DFT results

r²SCAN-D4//ωB97X-D3(BJ) gives the gas-phase dissociative electron attachment e⁻ + TeMePh → TePh + CH3⁻ (remark: not checked against measurements) a thermodynamic threshold (T = 0 K) of 2.10 eV.

r²SCAN gives interstitial vanadium atom at the Frank partial dislocation bounding an extrinsic stacking fault in Si (silicon) (Fd-3m, #227) (Burgers vector 1/3⟨111⟩, line along ⟨110⟩, fault plane (111), core structure: 5/7 ring, with every atom fourfold, one defect per 15.4 Å of line) (remark: not checked against measurements) a Fermi level above the bulk VBM at which the defect at the core changes between charge states +1 and 0 of 0.25 eV, a bulk defect level (+2/+1) above E_v of 0.21 eV and a bulk defect level (+1/0) above E_v of 0.57 eV.